Computed values

amorphous Ga-Zn-O with Ga:Zn = 5:1, O atom (bonded to 2 Ga and 1 Zn; 3.07 Å from the defect) at an O vacancy (charge 0; the missing O was bonded to 2 Ga and 1 Zn; nearest metals Ga at 1.6 Å, Ga at 1.7 Å, Zn at 2.6 Å, Ga at 3.0 Å and Ga at 3.3 Å)
functional: r²SCAN
remark: not checked against measurements; a learned potential made the glass; with the core hole its sign may differ
initial-state O 1s core-level binding energy shift relative to the O average in the defect-free film: 0.45 eV
defect-induced initial-state shift in the O 1s binding energy of the same atom: 0.35 eV

amorphous In-Zn-O with In:Zn = 1:2, O atom (bonded to 2 In and 2 Zn; 2.64 Å from the defect) at interstitial H (charge -1; as H on metal; nearest metals In at 1.8 Å, Zn at 1.9 Å, Zn at 2.1 Å, In at 2.9 Å and In at 2.9 Å)
functional: r²SCAN
remark: not checked against measurements; a learned potential made the glass; usually not the lowest form at this charge; without the cell's charged background, about 0.2 eV higher per unit of positive charge; with the core hole its sign may differ
initial-state O 1s core-level binding energy shift relative to the O average in the defect-free film: -0.12 eV
defect-induced initial-state shift in the O 1s binding energy of the same atom: -0.49 eV

amorphous In-Ga-O with In:Ga = 2:1, O atom (bonded to 3 Ga; 3.09 Å from the defect) at an O vacancy (charge 0; the missing O was bonded to 2 In and 2 Ga; nearest metals Ga at 1.6 Å, Ga at 1.7 Å, In at 2.6 Å, In at 2.8 Å and Ga at 3.4 Å)
functional: r²SCAN
remark: not checked against measurements; a learned potential made the glass; includes a lasting rearrangement of the glass; with the core hole its sign may differ
initial-state O 1s core-level binding energy shift relative to the O average in the defect-free film: 0.62 eV
defect-induced initial-state shift in the O 1s binding energy of the same atom: -0.27 eV

amorphous In-Ga oxide (In:Ga = 1:5), O atom (neighbours Ga at 1.86 Å (which has 4 O), Ga at 1.91 Å (4 O), Ga at 1.94 Å (4 O); 2.72 Å from the defect) at an O vacancy with one H 3.0 Å away (charge -1; as H on metal; the missing O was bonded to 3 Ga; the metals nearest to the vacant site are Ga at 1.4 Å, Ga at 1.7 Å, Ga at 2.2 Å, Ga at 3.5 Å and Ga at 3.5 Å)
functional: r²SCAN
remark: not checked against measurements; a learned potential made the glass; metals trap two of the electrons, and in HSE06 such forms are almost never as stable as charge +1; includes a lasting rearrangement of the glass; without the cell's charged background, about 0.2 eV higher per unit of positive charge; with the core hole its sign may differ
initial-state O 1s core-level binding energy shift relative to the O average in the defect-free film: 1.01 eV
defect-induced initial-state shift in the O 1s binding energy of the same atom: 1.04 eV

amorphous In-Ga-O with In:Ga = 1:1, O atom (bonded to 3 In and 1 Ga; 3.77 Å from the defect) at interstitial H (charge -1; as H on metal; nearest metals Ga at 1.7 Å, In at 1.9 Å, Ga at 2.9 Å, Ga at 3.0 Å and In at 3.5 Å)
functional: r²SCAN
remark: not checked against measurements; a learned potential made the glass; usually not the lowest form at this charge; without the cell's charged background, about 0.2 eV higher per unit of positive charge; with the core hole its sign may differ
initial-state O 1s core-level binding energy shift relative to the O average in the defect-free film: 0.35 eV
defect-induced initial-state shift in the O 1s binding energy of the same atom: -0.17 eV

amorphous Ga-Zn-O with Ga:Zn = 1:1, O atom (bonded to 2 Ga and 2 Zn; 3.38 Å from the defect) at an O vacancy (charge 0; the missing O was bonded to 1 Ga and 2 Zn; nearest metals Ga at 1.5 Å, Zn at 1.8 Å, Zn at 2.1 Å, Ga at 2.8 Å and Ga at 3.3 Å)
functional: r²SCAN
remark: not checked against measurements; a learned potential made the glass; with the core hole its sign may differ
initial-state O 1s core-level binding energy shift relative to the O average in the defect-free film: 0.47 eV
defect-induced initial-state shift in the O 1s binding energy of the same atom: -0.08 eV

amorphous In-Ga-Zn oxide (In:Ga:Zn = 1:3:2), O atom (neighbours Ga at 1.80 Å (which has 4 O), Ga at 1.86 Å (4 O), Zn at 2.05 Å (5 O); 3.01 Å from the defect) at an O vacancy (charge 0; the missing O was bonded to 1 In and 2 Ga; nearest metals Ga at 1.8 Å, In at 1.8 Å, Ga at 2.8 Å, Ga at 3.3 Å and Zn at 3.3 Å)
functional: r²SCAN
remark: not checked against measurements; a learned potential made the glass; with the core hole its sign may differ
initial-state O 1s core-level binding energy shift relative to the O average in the defect-free film: -0.77 eV
defect-induced initial-state shift in the O 1s binding energy of the same atom: -0.92 eV

amorphous In-Zn-O with In:Zn = 1:3, O atom (bonded to 1 In and 3 Zn; 3.84 Å from the defect) at interstitial H (charge +1; as a hydroxyl; nearest metals Zn at 2.4 Å, Zn at 2.4 Å, Zn at 2.6 Å, In at 2.6 Å and In at 2.9 Å)
functional: r²SCAN
remark: not checked against measurements; a learned potential made the glass; without the cell's charged background, about 0.2 eV higher per unit of positive charge; with the core hole its sign may differ
initial-state O 1s core-level binding energy shift relative to the O average in the defect-free film: 0.41 eV
defect-induced initial-state shift in the O 1s binding energy of the same atom: -0.03 eV

amorphous 1:2:1 indium-gallium-zinc oxide, O atom (bonded to 2 In and 2 Zn; 2.60 Å from the defect) at an O vacancy (charge 0; the missing O was bonded to 1 In and 2 Ga; nearest metals Ga at 1.5 Å, Ga at 1.8 Å, In at 2.9 Å, In at 2.9 Å and Zn at 3.2 Å)
functional: r²SCAN
remark: not checked against measurements; a learned potential made the glass; with the core hole its sign may differ
initial-state O 1s core-level binding energy shift relative to the O average in the defect-free film: -0.24 eV
defect-induced initial-state shift in the O 1s binding energy of the same atom: 0.21 eV

amorphous In-Zn-O with In:Zn = 1:5, O atom (bonded to 2 In and 2 Zn; 3.27 Å from the defect) at an O vacancy holding one H (charge -1; as H on metal; the missing O was bonded to 4 Zn; nearest metals Zn at 1.7 Å, Zn at 1.8 Å, Zn at 1.9 Å, Zn at 2.1 Å and Zn at 3.2 Å)
functional: r²SCAN
remark: not checked against measurements; a learned potential made the glass; it may ionize in a larger cell; metals trap two of the electrons, and in HSE06 such forms are almost never as stable as charge +1; without the cell's charged background, about 0.2 eV higher per unit of positive charge; with the core hole its sign may differ
initial-state O 1s core-level binding energy shift relative to the O average in the defect-free film: 0.06 eV
defect-induced initial-state shift in the O 1s binding energy of the same atom: -0.12 eV

amorphous 1:3:6 indium-gallium-zinc oxide, O atom (of a hydroxyl; neighbours Zn at 1.95 Å (which has 3 O), Zn at 2.00 Å (4 O), Zn at 2.22 Å (5 O); H at 0.976 Å; 0.98 Å from the defect) at interstitial H (charge -1; as a hydroxyl; nearest metals Zn at 2.4 Å, Ga at 2.4 Å, Zn at 2.5 Å, Zn at 2.6 Å and Ga at 2.6 Å)
functional: r²SCAN
remark: not checked against measurements; a learned potential made the glass; metals trap two of the electrons, and in HSE06 such forms are almost never as stable as charge +1; includes a lasting rearrangement of the glass; without the cell's charged background, about 0.2 eV higher per unit of positive charge; with the core hole its sign may differ
initial-state O 1s core-level binding energy shift relative to the O average in the defect-free film: 0.05 eV
defect-induced initial-state shift in the O 1s binding energy of the same atom: 0.21 eV

amorphous 1:4:1 indium-gallium-zinc oxide, O atom (bonded to 2 Ga and 1 Zn; to 2 Ga and 2 Zn without the defect; 2.70 Å from the defect) at interstitial H (charge -1; as H on metal; nearest metals In at 1.9 Å, Ga at 1.9 Å, Zn at 2.6 Å, Ga at 2.8 Å and Zn at 3.1 Å)
functional: r²SCAN
remark: not checked against measurements; a learned potential made the glass; usually not the lowest form at this charge; includes a lasting rearrangement of the glass; without the cell's charged background, about 0.2 eV higher per unit of positive charge; with the core hole its sign may differ
initial-state O 1s core-level binding energy shift relative to the O average in the defect-free film: 0.25 eV
defect-induced initial-state shift in the O 1s binding energy of the same atom: -0.17 eV

amorphous 2:3:1 indium-gallium-zinc oxide, O atom (bonded to 2 Ga and 1 Zn; 3.57 Å from the defect) at interstitial H (charge +1; as a hydroxyl; nearest metals Zn at 2.3 Å, Zn at 2.4 Å, Ga at 2.4 Å, Ga at 2.5 Å and In at 3.0 Å)
functional: r²SCAN
remark: not checked against measurements; a learned potential made the glass; without the cell's charged background, about 0.2 eV higher per unit of positive charge; with the core hole its sign may differ
initial-state O 1s core-level binding energy shift relative to the O average in the defect-free film: -0.54 eV
defect-induced initial-state shift in the O 1s binding energy of the same atom: 0.02 eV

amorphous Ga-Zn-O with Ga:Zn = 1:5, O atom (bonded to 1 Ga and 2 Zn; 1.83 Å from the defect) at interstitial H (charge +1; as a hydroxyl; nearest metals Zn at 2.4 Å, Ga at 2.5 Å, Zn at 2.6 Å, Ga at 2.6 Å and Zn at 2.8 Å)
functional: r²SCAN
remark: not checked against measurements; a learned potential made the glass; without the cell's charged background, about 0.2 eV higher per unit of positive charge; with the core hole its sign may differ
initial-state O 1s core-level binding energy shift relative to the O average in the defect-free film: 0.20 eV
defect-induced initial-state shift in the O 1s binding energy of the same atom: 0.42 eV

amorphous In-Ga-O with In:Ga = 3:1, O atom (bonded to 2 In and 1 Ga; 2.98 Å from the defect) at an O vacancy (charge +2; the missing O was bonded to 3 In; nearest metals In at 2.4 Å, In at 2.6 Å, In at 2.8 Å, In at 2.8 Å and Ga at 2.9 Å)
functional: r²SCAN
remark: not checked against measurements; a learned potential made the glass; without the cell's charged background, about 0.2 eV higher per unit of positive charge; with the core hole its sign may differ
initial-state O 1s core-level binding energy shift relative to the O average in the defect-free film: 0.29 eV
defect-induced initial-state shift in the O 1s binding energy of the same atom: 0.19 eV

amorphous Ga-Zn-O with Ga:Zn = 2:1, O atom (bonded to 1 Ga and 3 Zn; 3.17 Å from the defect) at an O vacancy (charge +2; the missing O was bonded to 2 Ga and 1 Zn; nearest metals Zn at 1.8 Å, Ga at 2.1 Å, Ga at 2.6 Å, Zn at 3.0 Å and Ga at 3.3 Å)
functional: r²SCAN
remark: not checked against measurements; a learned potential made the glass; without the cell's charged background, about 0.2 eV higher per unit of positive charge; with the core hole its sign may differ
initial-state O 1s core-level binding energy shift relative to the O average in the defect-free film: 0.55 eV
defect-induced initial-state shift in the O 1s binding energy of the same atom: 0.14 eV

amorphous In-Ga-O with In:Ga = 1:2, O atom (of a hydroxyl; neighbours In at 2.17 Å (which has 5 O), In at 2.19 Å (6 O); H at 0.979 Å; 0.98 Å from the defect) at an O vacancy holding two H (charge +2; as one H on metal and a hydroxyl; the missing O was bonded to 2 Ga; nearest metals Ga at 1.8 Å, Ga at 2.0 Å, Ga at 2.7 Å, In at 3.3 Å and In at 3.5 Å)
functional: r²SCAN
remark: not checked against measurements; a learned potential made the glass; without the cell's charged background, about 0.2 eV higher per unit of positive charge; with the core hole its sign may differ
initial-state O 1s core-level binding energy shift relative to the O average in the defect-free film: 0.63 eV
defect-induced initial-state shift in the O 1s binding energy of the same atom: 0.79 eV

amorphous In-Zn-O with In:Zn = 2:1, O atom (bonded to 2 In and 2 Zn; to 2 In and 1 Zn without the defect; 2.47 Å from the defect) at interstitial H (charge -1; as H on metal; nearest metals In at 1.9 Å, In at 2.0 Å, Zn at 2.5 Å, Zn at 2.8 Å and In at 3.0 Å)
functional: r²SCAN
remark: not checked against measurements; a learned potential made the glass; usually not the lowest form at this charge; without the cell's charged background, about 0.2 eV higher per unit of positive charge; with the core hole its sign may differ
initial-state O 1s core-level binding energy shift relative to the O average in the defect-free film: -0.14 eV
defect-induced initial-state shift in the O 1s binding energy of the same atom: -0.30 eV

amorphous 3:1:1 indium-gallium-zinc oxide, O atom (bonded to 3 In; 2.59 Å from the defect) at interstitial H (charge +1; as a hydroxyl; nearest metals In at 2.5 Å, Ga at 2.6 Å, In at 2.7 Å, In at 2.7 Å and In at 2.7 Å)
functional: r²SCAN
remark: not checked against measurements; a learned potential made the glass; without the cell's charged background, about 0.2 eV higher per unit of positive charge; with the core hole its sign may differ
initial-state O 1s core-level binding energy shift relative to the O average in the defect-free film: 0.28 eV
defect-induced initial-state shift in the O 1s binding energy of the same atom: 0.23 eV

amorphous In-Ga-Zn oxide (In:Ga:Zn = 3:2:1), O atom (of a hydroxyl; neighbours Ga at 1.82 Å (which has 4 O), In at 2.20 Å (4 O); H at 0.979 Å; 0.98 Å from the defect) at interstitial H (charge -1; as a hydroxyl; nearest metals Ga at 2.4 Å, In at 2.8 Å, In at 3.0 Å, In at 3.2 Å and Ga at 3.2 Å)
functional: r²SCAN
remark: not checked against measurements; a learned potential made the glass; it may ionize in a larger cell; metals trap two of the electrons, and in HSE06 such forms are almost never as stable as charge +1; includes a lasting rearrangement of the glass; without the cell's charged background, about 0.2 eV higher per unit of positive charge; with the core hole its sign may differ
initial-state O 1s core-level binding energy shift relative to the O average in the defect-free film: 0.31 eV
defect-induced initial-state shift in the O 1s binding energy of the same atom: -0.15 eV

melt-quenched amorphous InGaZnO₄ (quench rate 270 K/ps), O atom (bonded to 2 In and 1 Ga; 3.74 Å from the defect) at an O vacancy with one H 4.6 Å away (charge +1; as H on metal; the missing O was bonded to 1 In and 3 Zn; the metals nearest to the vacant site are Zn at 1.9 Å, Zn at 2.3 Å, In at 2.6 Å, Zn at 2.9 Å and Ga at 3.2 Å)
functional: r²SCAN
remark: not checked against measurements; a learned potential made the glass; includes a lasting rearrangement of the glass; without the cell's charged background, about 0.2 eV higher per unit of positive charge; with the core hole its sign may differ
initial-state O 1s core-level binding energy shift relative to the O average in the defect-free film: -0.58 eV
defect-induced initial-state shift in the O 1s binding energy of the same atom: -0.44 eV

amorphous In-Zn-O with In:Zn = 5:1, O atom (bonded to 4 In; 3.43 Å from the defect) at an O vacancy with one H 3.4 Å away (charge -1; as H on metal; the missing O was bonded to 3 In and 1 Zn; the metals nearest to the vacant site are In at 1.7 Å, In at 2.0 Å, In at 2.4 Å, In at 2.5 Å and Zn at 3.7 Å)
functional: r²SCAN
remark: not checked against measurements; a learned potential made the glass; the structure isn't a minimum in HSE06; it may ionize in a larger cell; metals trap two of the electrons, and in HSE06 such forms are almost never as stable as charge +1; without the cell's charged background, about 0.2 eV higher per unit of positive charge; with the core hole its sign may differ
initial-state O 1s core-level binding energy shift relative to the O average in the defect-free film: 0.34 eV
defect-induced initial-state shift in the O 1s binding energy of the same atom: -0.17 eV

amorphous 3:1:2 indium-gallium-zinc oxide, O atom (bonded to 4 In; 2.70 Å from the defect) at interstitial H (charge +1; as a hydroxyl; nearest metals Ga at 2.3 Å, In at 2.7 Å, In at 2.7 Å, In at 2.9 Å and In at 2.9 Å)
functional: r²SCAN
remark: not checked against measurements; a learned potential made the glass; includes a lasting rearrangement of the glass; without the cell's charged background, about 0.2 eV higher per unit of positive charge; with the core hole its sign may differ
initial-state O 1s core-level binding energy shift relative to the O average in the defect-free film: -0.49 eV
defect-induced initial-state shift in the O 1s binding energy of the same atom: -0.18 eV

amorphous 1:1:2 indium-gallium-zinc oxide, O atom (bonded to 2 In, 1 Ga and 1 Zn; 2.94 Å from the defect) at an O vacancy (charge +2; the missing O was bonded to 1 Ga and 3 Zn; nearest metals Zn at 2.2 Å, Zn at 2.3 Å, Zn at 2.3 Å, Ga at 2.7 Å and Zn at 3.2 Å)
functional: r²SCAN
remark: not checked against measurements; a learned potential made the glass; without the cell's charged background, about 0.2 eV higher per unit of positive charge; with the core hole its sign may differ
initial-state O 1s core-level binding energy shift relative to the O average in the defect-free film: 0.14 eV
defect-induced initial-state shift in the O 1s binding energy of the same atom: 0.08 eV